{"compound": "β-Si3N4(0001) with 6.0 NH2 and 6.0 NH per nm²", "system": "etch step (*N)SnF3 + HCl(g) → *NH + SnClF3(g) (HCl breaking the last Sn-N back bond; once the site has reacted with 2 HF; Sn in place of the reacting Si atom; the site also has a dative bond to *NH; the site also has a dative bond to *NH2), 1.50 nm² cell", "method": "transition-state theory on HSE06-D3(BJ)//r2SCAN+rVV10 with a ωB97M-V cluster correction", "remark": "r2SCAN+rVV10 missed its lab check on barriers; a higher saddle may lie on the way; a proton is already shared or passed in the adsorbed state; the products lie above the transition state; the saddle covers only a later part of the step", "log10 of the elementary-step rate constant in s⁻¹ from the adsorbed state at T = 25 °C": -9.3, "log10 of the elementary-step rate constant in s⁻¹ from the adsorbed state at T = 250 °C": 0.2, "log10 of the elementary-step rate constant in s⁻¹ from the adsorbed state at T = 600 °C": 5.3}